Calculated properties

Calculations on a Si atom (bonded to 3 C at 1.85 to 1.92 Å; 1.9 Å from the defect's centre; 5.6 Å into the 4H-SiC from the interface) at a C vacancy (charge 0; 5.6 Å into the 4H-SiC from the interface) in a stack of SiO$_2$ on a 4H-SiC(1-100) substrate with PBEsol ΔSCF on HSE06 geometries (remark: atoms' shifts narrowly missed their lab check; one small model of the interface; the frozen core made Si's shifts 12% too large in test molecules) yield a ΔE$_B$(Si 2p) relative to the same atom in the defect-free system of -0.51 eV, a Si 2p chemical shift due to initial-state effects, relative to the same atom in the defect-free system of 0.05 eV and a core-hole screening contribution to the Si 2p shift with respect to the same atom in the absence of the defect of -0.56 eV. Calculations on a Si atom (bonded to 1 H at 1.61 Å and 3 Si at 2.34 to 2.38 Å; bonded to the added H; 4.6 Å into the Si from the interface) at interstitial H (charge +1; 5.4 Å into the Si from the interface) in a stack of (001)Si/Si$_4$O$_5$N$_2$ structure with HSE06 ΔSCF (remark: atoms' shifts narrowly missed their lab check; one small model of the interface; the frozen core made Si's shifts 12% too large in test molecules) yield a Si 2p binding energy shift with respect to the average in the interior of defect-free silicon of 1.20 eV. With HSE06 ΔSCF, we obtain for a Si atom (bonded to 1 O at 1.68 Å and 3 Si at 2.34 to 2.35 Å; 2.0 Å from the defect's centre; 0.7 Å into the Si from the interface) at a regular Si-Si bond with added H (charge +1; 0.1 Å into the Si from the interface) in a stack of SiO2 on Si(001) (remark: atoms' shifts narrowly missed their lab check; one small model of the interface; the passivant doesn't stay bonded at the defect; the named bond stays whole, and another breaks; the frozen core made Si's shifts 12% too large in test molecules) a ΔE$_B$(Si 2p) relative to the same atom in the defect-free system of 0.45 eV.